DFT results

Ta6Fe5Ni (Immm) by r2SCAN meta-GGA => maximum ρλ over the transport axes 12.9 ×10⁻¹⁶ Ω m², spin polarization of the current 61 %
Sr2Ca3As4 (P21/c) by r2SCAN+rVV10 => shear modulus of elasticity 32.1 GPa, E 79.0 GPa, negative ratio of transverse to axial strain 0.23, density 4.14 g cm⁻³, hydrostatic bulk modulus 48.2 GPa, universal elastic anisotropy index 0.19
Tl3WI2Cl6 (P-1) by HSE06 hybrid DFT => highest W on-site moment magnitude within atom-centered spheres 0.61 Bohr magnetons
Rb2NaI3 (Immm) by r2SCAN+rVV10 => formation energy relative to the convex hull 28 meV per atom, cohesive energy per atom 2.80 eV/atom, density 3.68 g cm⁻³, ΔHf (incl. SOC) -1.589 eV/atom
Mn2Au8In (C2/m) by r2SCAN meta-GGA => magnetization M 0.00 μB per atom
C10H8CuN2O6V2 (P-1) by r2SCAN+rVV10 => elastic stiffness constant C24 2.6 GPa, elastic stiffness constant C25 6.7 GPa, elastic stiffness constant C26 -3.5 GPa, elastic stiffness constant C34 2.4 GPa, elastic stiffness constant C35 10.1 GPa, elastic stiffness constant C36 5.3 GPa
C2H8AsNO6 (P21/c) by HSE06 hybrid DFT => calculated bandgap energy 6.31 eV
NiPdP (P4/nmm) by r2SCAN meta-GGA => C_abs/V of a small sphere in water (400–700 nm) 16 μm²/μm³, C_abs/V of a small sphere in water (700–1350 nm) 9.8 μm²/μm³
MgSiAsP (I212121) by r2SCAN shifted to the HSE06 gap => index of refraction for a-polarized light (589 nm) 3.12, index of refraction for b-polarized light (589 nm) 3.12, refractive index nc at 589 nm 3.20
Ca8Pd3Ag2 (Cmmm) by r2SCAN meta-GGA => electron occupation of the 4d subshell per palladium atom 9.7, occupied Pd 4d band centre relative to EF -2.96 eV, electron occupation of the 4d subshell per silver atom 9.9, occupied Ag 4d band centre relative to EF -5.25 eV
Zr2ZnAs (Amm2) by r2SCAN meta-GGA => elastic stiffness constant C44 68.6 GPa, elastic stiffness constant C55 58.1 GPa, elastic stiffness constant C66 131 GPa
Li2CuN (Pnma) by r2SCAN meta-GGA => conduction-band effective mass 0.29 m_e
orthorhombic CuSe by r2SCAN meta-GGA => interband contribution to ε2 at 0.5 eV 20, interband contribution to ε2 at 0.75 eV 8.5, interband contribution to ε2 at 1 eV 5.2, interband contribution to ε2 at 1.25 eV 5.2, interband contribution to ε2 at 1.5 eV 3.6, interband contribution to ε2 at 2 eV 8.4
Hf2CP (P63/mmc) by r2SCAN meta-GGA => principal component of the electric field gradient at the phosphorus site -0.23 ×10²¹ V/m², asymmetry parameter of the electric field gradient at P 0.00
Pd5Al (Pnma) by r2SCAN meta-GGA => elastic stiffness constant C44 69.8 GPa, elastic stiffness constant C55 32.3 GPa, elastic stiffness constant C66 74.4 GPa
Mg3NbPt4 (P4/mmm) by r2SCAN meta-GGA => D(EF) 0.36 per eV per atom